[B3LYP-D4/C-PCM] transition state 1 of the GaCl₂(H₂O)-AsH₂ + OH⁻ reaction in water (Ga–As scission, cluster model of GaAs), 3 further explicit waters, etchant at 1 mol/L, hydrolysis; at this point: Ga-O forms and Ga-As breaks: Ga(central)–As(leaving) bond length = 3.252 Å, imag. freq. (abs. value) = 132 1/cm, internuclear distance of the nascent Ga–O bond = 1.947 Å, bond angle between the attacking and departing groups = 81 °